Calculations on the reaction Zn-O + H2O → Zn-OH + H-O of one molecule with one Zn-O bond in a-Zn$_2$SiO$_4$ (one representative site: d(Zn–O) = 2.07 Å, attacked Zn neighbors 5 O, leaving O neighbors 1 Si + 3 Zn, ∠Zn–O–X = 96°, 117°, 121° from this bond) with r2SCAN on r2SCAN+rVV10 geometries (remark: the same calculation in r2SCAN+rVV10 missed its lab check on reaction energies; a learned potential made the glass; other bonds change too; the search is unsure in glasses with a metal) yield a reaction energy (from the free gas and the empty glass, negative if favourable) of 0.43 eV.
Calculations on SiH3(NEt2) adsorbed on bare Si(100), with buckled dimers (p(2×2)) (coverage 0.85 per nm², intact) with r2SCAN+rVV10 (remark: at best metastable, as a reacted form is lower in r2SCAN+rVV10) yield a shortest bond from adsorbate N to surface Si of 1.96 Å, a largest change in Si-N bond length on adsorption of 0.168 Å, a largest change in C-N bond length on adsorption of 0.050 Å and a largest change in Si-H bond length on adsorption of -0.019 Å.